{"compound": "diamond cubic Si", "space_group": "Fd-3m, #227", "system": "interstitial Cd atom, N↑ − N↓ equivalent to 1 μB at q = +1 and 0 μB at q = 0, higher-lying local minimum at q = 0", "method": "DD-r²SCAN", "remark": "one charge is never the lowest (negative U); such values missed their lab check", "ΔE_rel at q = +1, initial geometry q = 0 [eV]": 0.01, "dimensionless Huang–Rhys coupling constant S for the defect relaxing in charge state +1 from its charge 0 geometry": 0.24, "effective phonon energy ħΩ in charge state +1, along the +1/0 configuration coordinate [meV]": 32, "ΔE_rel at q = 0, initial geometry q = +1 [eV]": 0.01, "dimensionless Huang–Rhys coupling constant S for the defect relaxing in charge state 0 from its charge +1 geometry": 0.24, "effective phonon energy ħΩ in charge state 0, along the +1/0 configuration coordinate [meV]": 32}
{"compound": "monoclinic HfO2", "system": "vacancy-Sn pair (Vac_O–Sn_Hf), O site with Hf coordination number 3 and average bond distance 2.08 Å, supercell moment 0 μB for charge +2, 1 μB for charge +1, metastable atomic arrangement for charge +2", "method": "HISS", "remark": "one charge is never the lowest (negative U); such values missed their lab check", "ΔE_rel at q = +2, initial geometry q = +1 [eV]": 1.61, "dimensionless Huang–Rhys coupling constant S for the defect relaxing in charge state +2 from its charge +1 geometry": 50, "effective phonon energy ħΩ in charge state +2, along the +2/+1 configuration coordinate [meV]": 28, "ΔE_rel at q = +1, initial geometry q = +2 [eV]": 1.58, "dimensionless Huang–Rhys coupling constant S for the defect relaxing in charge state +1 from its charge +2 geometry": 49, "effective phonon energy ħΩ in charge state +1, along the +2/+1 configuration coordinate [meV]": 28}
{"compound": "beta-Si3N4", "system": "Re substituting for Si, spin-polarized, total moment 1 μB at charge state 0 and 0 μB at charge state -1", "method": "DD-r²SCAN", "remark": "such values missed their lab check", "ΔE_rel at q = 0, initial geometry q = -1 [eV]": 0.69, "dimensionless Huang–Rhys coupling constant S for the defect relaxing in charge state 0 from its charge -1 geometry": 15, "effective phonon energy ħΩ in charge state 0, along the 0/-1 configuration coordinate [meV]": 37, "ΔE_rel at q = -1, initial geometry q = 0 [eV]": 0.70, "dimensionless Huang–Rhys coupling constant S for the defect relaxing in charge state -1 from its charge 0 geometry": 15, "effective phonon energy ħΩ in charge state -1, along the 0/-1 configuration coordinate [meV]": 37}
{"compound": "alpha-Al2O3", "system": "interstitial H atom, spin-polarized, total moment 1 μB at charge state 0 and 0 μB at charge state -1", "method": "HSE", "remark": "one charge is never the lowest (negative U); such values missed their lab check", "ΔE_rel at q = 0, initial geometry q = -1 [eV]": 2.46, "dimensionless Huang–Rhys coupling constant S for the defect relaxing in charge state 0 from its charge -1 geometry": 42, "effective phonon energy ħΩ in charge state 0, along the 0/-1 configuration coordinate [meV]": 53, "ΔE_rel at q = -1, initial geometry q = 0 [eV]": 2.41, "dimensionless Huang–Rhys coupling constant S for the defect relaxing in charge state -1 from its charge 0 geometry": 41, "effective phonon energy ħΩ in charge state -1, along the 0/-1 configuration coordinate [meV]": 55}